Calculated properties

Compound  System  Functional  Remark  log10 k_fwd (s⁻¹) at 200 °C  log10 k_fwd (s⁻¹) at 300 °C  log10 k_fwd (s⁻¹) at 400 °C  lg(k_rev/s⁻¹) at 300 °C, site-normalised, unit coverages
O-O bond scission in adsorbed O2 to give 2 O* on Ru(0001) precovered by 5.9 O nm⁻²  slab area 1.02 × 10⁻¹⁴ cm² per cell  harmonic transition-state theory on rev-vdW-DF2  this method missed its lab check on clean surfaces' barriers; no saddle, as the path falls straight to the products  13.0  13.1  13.1  -11.1
reaction MoCpN(CO)2* → MoN(CO)2* + (Cp)* on Mo(110)  -  harmonic transition-state theory on rev-vdW-DF2  this method missed its lab check on barriers; only an estimate, as no saddle converged  -10.0  -5.9  -3.0  -1.4